[DFT-r2SCAN] InGaZnO₄ in the amorphous phase, In atom (neighbours O at 2.11, 2.12, 2.17, 2.18, 2.24 and 2.51 Å; nearest metal Ga at 3.08 Å; 5.15 Å from the defect) at an O vacancy holding one H (charge 0; as H on metal; the missing O was bonded to 2 Ga and 1 Zn; nearest metals Zn at 1.8 Å, Ga at 1.9 Å, Ga at 1.9 Å, Zn at 3.2 Å and In at 3.3 Å) (remark: not checked against measurements; a learned potential made the glass; it may ionize in a larger cell; this method's Ga and In couplings were 30 to 70% too small in two measured radicals; the isotropic part lacks core polarization; this form is never the stable one in HSE06): a_iso(¹¹⁵In) = 242 MHz, weakest principal hyperfine coupling to the indium-115 nucleus = 238 MHz, ¹¹⁵In hyperfine interaction along the principal axis of second-strongest coupling = 238 MHz, principal hyperfine parameter Aii of ¹¹⁵In (largest in magnitude) = 250 MHz